Simulation summary

According to ωB97M-V/SMD//B3LYP-D4, the fifth transition state in the aqueous cleavage of the W-O bond of WO2(OH)-OWO2OH (a cluster model of WO3) by H2O2 (keeping its O-O bond) (3 further explicit waters, etchant at 1 mol/L, a path on which the metal first binds the new group; at this point: W-O breaks) has a W–O(leaving group) Wiberg bond index of 0.03, a central W atomic charge (IAO) of 2.16 e and a leaving-oxygen IAO charge of -0.83 e.